Compound & Space group & System & Method & Remark & Result & experiment \\
\hline
Ba2SrMnS4O2 & I4/mmm & - & OFR2 & doubtful: it includes the strain energy of another functional's geometry & ΔE_mix vs. Fm-3m Ba2SrMnO6 and Fm-3m Ba2SrMnS6 13.52 meV atom⁻¹ & - \\
orthorhombic Sn2In3Mg & Cmmm & - & PBEsol & - & density of states within about 0.2 eV of the Fermi energy 0.434 states/eV per atom & - \\
Sr2Pd4Zn5 & Fmmm & neutral Zn vacancy (site 2 of 3), 33-atom cell, from the pure elements & PBEsol & doubtful & E_f 1.38 eV & - \\
monoclinic Co4Hf2ScSi4 & C2/m & Sc_Hf^×, 33-atom cell, from the pure elements & AM05 & doubtful: it includes the strain energy of another functional's geometry & E_f 0.36 eV & - \\
tetragonal SnHgNa2Se4 & I-4 & (100) surface, 6.7 Å film & r2SCAN & - & electron affinity χ 3.66 eV & - \\
rhombohedral Pd2Ca3 & R-3 & B_i^×, 30-atom cell & HSE06 & - & density of states within about 0.4 eV of the Fermi energy 0.371 states/eV per atom & - \\
La2Ir3CuAl4 & C222 & neutral Cu-on-La antisite, 30-atom cell, from the pure elements & r2SCAN+SOC & doubtful: it includes the strain energy of another functional's geometry & E_f 3.57 eV & - \\
VRh3 & Pm-3m & (311) surface, 4.5 Å film & HSE06 & - & density of states within about 0.2 eV of the Fermi energy 0.451 states/eV per atom & - \\
tetragonal Sn2BaGe2 & I4/mmm & (100) surface, 7.4 Å film & HSE06 & - & calculated VBM–CBM gap 0.00 eV & - \\
hexagonal PtNi3 & P6_3/mmc & - & BEEF-vdW & - & net magnetization 0.60 Bohr magnetons per atom & Ni0.75Pt0.25 (alloy): saturation moment per atom = 0.44 μB \\
tetragonal SnZnSb2 & I-42d & Si_Zn, 1 in 8 & r2SCAN & - & ⟨d_NN⟩ (dopant site, 4-fold coordination) 2.615 Å & - \\
tetragonal ZrCo2Si2 & I4/mmm & Be_Co, 1 in 10 & MACE-MPA-0 (machine-learned potential) & - & ΔE_sub 0.89 eV & - \\
Nb2Si & I4/mcm & (100) surface, 6.1 Å film & r2SCAN+SOC & - & calculated VBM–CBM gap 0.00 eV & - \\
rhombohedral Cr4V3 & R3m & (11-20) surface, 4.0 Å film & PBEsol & - & work function 4.70 eV & - \\
Cd4ZnS4Se & R3m & - & Stillinger-Weber (force field) & - & average volume per atom 24.4 A^3/atom & - \\
tetragonal AlIn2AsSb2 & I-4m2 & (100) surface, 8.8 Å film & r2SCAN & - & surface energy γ 0.53 J m⁻² & - \\